Calculated properties

ordered CdGe0.5Si0.5P2 [I-4] by PET-MAD-S 1.6 (machine-learned potential) → Hill shear modulus 37.02 GPa, E_VRH 95.02 GPa, elastic tensor component C11 111.4 GPa, elastic tensor component C12 56.06 GPa, elastic tensor component C13 57.96 GPa, elastic tensor component C33 93.69 GPa
Nb1 Ni5 [Cmmm] by MACE-MPA-0 (machine-learned potential) → Hill shear modulus 95.57 GPa, E_VRH 249.1 GPa, VRH Poisson's ratio 0.303, isotropic aggregate V_P 6.155 km s⁻¹, isotropic aggregate V_S 3.273 km s⁻¹, θ_D from elastic constants 475.8 K
Ga1 Ru2 Sc3 [P4/mmm] by PET-OMat-S (machine-learned potential) → Hill shear modulus 51.23 GPa, E_VRH 133.2 GPa, elastic tensor component C11 193.1 GPa, elastic tensor component C12 68.67 GPa, elastic tensor component C13 80.39 GPa, elastic tensor component C33 154.3 GPa
In1 O6 Y3 [R3] by MACE-MPA-0 (machine-learned potential) → Hill shear modulus 56.96 GPa, E_VRH 150.4 GPa, largest normal-mode wavenumber at the simulation cell's Brillouin-zone center 558.8 cm⁻¹, alloy formation enthalpy from the R-3c parent compounds In2O3 and Y2O3 11.61 meV atom⁻¹, VRH Poisson's ratio 0.321, isotropic aggregate V_P 6.294 km s⁻¹
As1 S1 Y1 Zn1 [R-3m] by rVV10 → Hill shear modulus 20.81 GPa, E_VRH 56.30 GPa, elastic tensor component C11 94.02 GPa, elastic tensor component C12 51.73 GPa, elastic tensor component C13 48.69 GPa, elastic tensor component C33 88.23 GPa
ordered Cd0.75Zn0.25Se0.25Te0.75 [R3m] by SevenNet-0 (machine-learned potential) → Hill shear modulus 9.87 GPa, E_VRH 27.08 GPa, elastic tensor component C11 46.51 GPa, elastic tensor component C12 26.70 GPa, elastic tensor component C13 27.99 GPa, elastic tensor component C33 62.52 GPa
Ag1 Co1 Cu1 Ti1 [P4mm] by PET-OMat-S (machine-learned potential) → Hill shear modulus 36.32 GPa, E_VRH 99.42 GPa, elastic tensor component C11 155.9 GPa, elastic tensor component C12 132.3 GPa, elastic tensor component C13 112.3 GPa, elastic tensor component C33 130.4 GPa
N1 O3 Sr2 Ta1 [Cmcm] by MACE-MPA-0 (machine-learned potential) → Hill shear modulus 63.06 GPa, E_VRH 161.1 GPa, VRH Poisson's ratio 0.277, isotropic aggregate V_P 5.582 km s⁻¹, isotropic aggregate V_S 3.099 km s⁻¹, θ_D from elastic constants 415.7 K
Hf4ZnO2S [P-6m2] by MACE-MPA-0 (machine-learned potential) → Hill shear modulus 49.33 GPa, E_VRH 132.9 GPa, elastic tensor component C11 211.6 GPa, elastic tensor component C12 123.0 GPa, elastic tensor component C13 114.7 GPa, elastic tensor component C33 179.5 GPa
Li1 Se2 Y1 [P-3m1] by PET-OMAD-S+D3(BJ) (machine-learned potential) → Hill shear modulus 32.00 GPa, E_VRH 77.86 GPa, elastic tensor component C11 101.5 GPa, elastic tensor component C12 31.96 GPa, elastic tensor component C13 15.01 GPa, elastic tensor component C33 88.72 GPa
Ti2ZnGa [P4/mmm] by PET-MAD-S 1.6 (machine-learned potential) → Hill shear modulus 66.16 GPa, E_VRH 165.6 GPa, elastic tensor component C11 182.3 GPa, elastic tensor component C12 61.93 GPa, elastic tensor component C13 82.88 GPa, elastic tensor component C33 181.2 GPa
Co2 In1 Zn1 [P4/mmm] by SevenNet-0 (machine-learned potential) (remark: doubtful: it relaxed to a cell whose proportions differ from the given one's by over 8%) → Hill shear modulus 34.26 GPa, E_VRH 95.16 GPa, VRH Poisson's ratio 0.389, isotropic aggregate V_P 4.577 km s⁻¹, isotropic aggregate V_S 1.952 km s⁻¹, θ_D from elastic constants 274.1 K
Si5 Sn1 [Imm2] by GFN1-xTB (tight binding) → Hill shear modulus 39.91 GPa, E_VRH 103.4 GPa, VRH Poisson's ratio 0.296, H_V (empirical estimate) 6.027 GPa, isotropic aggregate V_P 6.680 km s⁻¹, isotropic aggregate V_S 3.598 km s⁻¹
Au2 Ge1 S3 Te1 Zn1 [Cm] by SevenNet-0 (machine-learned potential) (remark: doubtful: it relaxed to a cell whose proportions differ from the given one's by over 8%) → Hill shear modulus 6.23 GPa, E_VRH 16.96 GPa, VRH Poisson's ratio 0.360, isotropic aggregate V_P 2.155 km s⁻¹, isotropic aggregate V_S 1.007 km s⁻¹, θ_D from elastic constants 114.6 K
Ca1 Sn2 Y1 [Amm2] by PET-OMAD-S (machine-learned potential) → Hill shear modulus 24.20 GPa, E_VRH 62.95 GPa, VRH Poisson's ratio 0.301, isotropic aggregate V_P 3.924 km s⁻¹, isotropic aggregate V_S 2.095 km s⁻¹, θ_D from elastic constants 230.6 K
Ba2MgInZn2Ga4 [C222] by MACE-MPA-0 (machine-learned potential) → Hill shear modulus 25.55 GPa, E_VRH 63.22 GPa, largest normal-mode wavenumber at the simulation cell's Brillouin-zone center 220.6 cm⁻¹, alloy formation enthalpy from the I-4m2 parent compounds BaMgZnGa2 and BaInZnGa2 -5.401 meV atom⁻¹, VRH Poisson's ratio 0.237, isotropic aggregate V_P 3.640 km s⁻¹
ordered K0.5Na0.5MgBi [P4mm] by DFT (PBEsol) → Hill shear modulus 12.17 GPa, E_VRH 30.92 GPa, elastic tensor component C11 53.25 GPa, elastic tensor component C12 7.58 GPa, elastic tensor component C13 13.36 GPa
Cd1 Cu2 Ge1 S1 Se3 [Cm] by PET-MAD-S 1.6 (machine-learned potential) → Hill shear modulus 23.04 GPa, E_VRH 61.39 GPa, VRH Poisson's ratio 0.333, isotropic aggregate V_P 4.115 km s⁻¹, isotropic aggregate V_S 2.061 km s⁻¹, θ_D from elastic constants 244.8 K
Bi1 Br1 Sr4 Te2 [I4/mmm] by PET-OMat-S (machine-learned potential) → Hill shear modulus 17.19 GPa, E_VRH 42.69 GPa, elastic tensor component C11 68.96 GPa, elastic tensor component C12 10.60 GPa, elastic tensor component C13 10.31 GPa, elastic tensor component C33 49.94 GPa
AgCu7 [P4/mmm] by EAM (force field) → Hill shear modulus 30.65 GPa, E_VRH 84.40 GPa, elastic tensor component C11 150.3 GPa, elastic tensor component C12 67.69 GPa, elastic tensor component C13 116.7 GPa, elastic tensor component C33 179.7 GPa
Ta2Ru3IrAl2 [P4mm] by MACE-MPA-0 (machine-learned potential) → Hill shear modulus 99.39 GPa, E_VRH 264.6 GPa, elastic tensor component C11 346.7 GPa, elastic tensor component C12 185.4 GPa, elastic tensor component C13 225.3 GPa, elastic tensor component C33 402.3 GPa
P2 Si1 Ta1 [Amm2] by PET-OMAD-S (machine-learned potential) → Hill shear modulus 67.32 GPa, E_VRH 174.4 GPa, VRH Poisson's ratio 0.295, isotropic aggregate V_P 5.619 km s⁻¹, isotropic aggregate V_S 3.029 km s⁻¹, θ_D from elastic constants 405.2 K
RuNi3 [I4/mmm] by PET-OMat-S (machine-learned potential) → Hill shear modulus 94.42 GPa, E_VRH 244.2 GPa, elastic tensor component C11 265.8 GPa, elastic tensor component C12 167.5 GPa, elastic tensor component C13 155.0 GPa, elastic tensor component C33 287.2 GPa
Ag1 Cu3 Rh1 [Cm] by MACE-MPA-0 (machine-learned potential) → Hill shear modulus 40.53 GPa, E_VRH 110.3 GPa, largest normal-mode wavenumber at the simulation cell's Brillouin-zone center 195.2 cm⁻¹, alloy formation enthalpy from the I4/m parent compounds RhCu4 and RhAg4 55.51 meV atom⁻¹, VRH Poisson's ratio 0.361, isotropic aggregate V_P 4.382 km s⁻¹
Ba1 Bi1 O6 Ta1 [P312] by PET-MAD-S 1.6+D3(BJ) (machine-learned potential) → Hill shear modulus 33.56 GPa, E_VRH 89.11 GPa, elastic tensor component C11 190.0 GPa, elastic tensor component C12 105.7 GPa, elastic tensor component C13 48.98 GPa, elastic tensor component C33 85.43 GPa
Rb2AuBr [Cmcm] by DFT (PBEsol) → Hill shear modulus 7.12 GPa, E_VRH 18.16 GPa, VRH Poisson's ratio 0.275, isotropic aggregate V_P 2.164 km s⁻¹, isotropic aggregate V_S 1.205 km s⁻¹
Mo2 N4 Nb1 Ru1 [P3m1] by PET-MAD-S 1.6 (machine-learned potential) → Hill shear modulus 133.7 GPa, E_VRH 345.1 GPa, elastic tensor component C11 389.2 GPa, elastic tensor component C12 215.7 GPa, elastic tensor component C13 171.2 GPa, elastic tensor component C33 600.7 GPa
Rb2 Sn1 Sr1 Te4 [I-42m] by PET-MAD-S 1.6 (machine-learned potential) → Hill shear modulus 5.82 GPa, E_VRH 15.58 GPa, elastic tensor component C11 29.78 GPa, elastic tensor component C12 5.17 GPa, elastic tensor component C13 9.46 GPa, elastic tensor component C33 40.43 GPa
Au4 Pt2 Rh3 [Fmm2] by PET-OMat-S (machine-learned potential) → Hill shear modulus 47.77 GPa, E_VRH 131.6 GPa, largest normal-mode wavenumber at the simulation cell's Brillouin-zone center 174.5 cm⁻¹, alloy formation enthalpy from the I4/mmm parent compounds Pt5Au4 and Rh5Au4 -0.023 meV atom⁻¹, VRH Poisson's ratio 0.378, isotropic aggregate V_P 3.777 km s⁻¹
Ba1 Co1 O2 [Cmcm] by MACE-MPA-0 (machine-learned potential) (remark: doubtful: it relaxed to a cell whose proportions differ from the given one's by over 8%) → Hill shear modulus 29.44 GPa, E_VRH 76.97 GPa, VRH Poisson's ratio 0.307, isotropic aggregate V_P 4.404 km s⁻¹, isotropic aggregate V_S 2.323 km s⁻¹, θ_D from elastic constants 298.6 K
Ag3 Au1 Ca4 P4 [Imm2] by PET-MAD-S 1.6 (machine-learned potential) → Hill shear modulus 36.76 GPa, E_VRH 92.89 GPa, largest normal-mode wavenumber at the simulation cell's Brillouin-zone center 307.2 cm⁻¹, alloy formation enthalpy from the P63/mmc parent compounds CaAuP and CaAgP 2.634 meV atom⁻¹, VRH Poisson's ratio 0.264, isotropic aggregate V_P 4.629 km s⁻¹
Al2 Se1 Sn1 [I-42d] by DFT-LDA → Hill shear modulus 27.69 GPa, E_VRH 70.91 GPa, elastic tensor component C11 77.18 GPa, elastic tensor component C12 44.31 GPa, elastic tensor component C13 40.17 GPa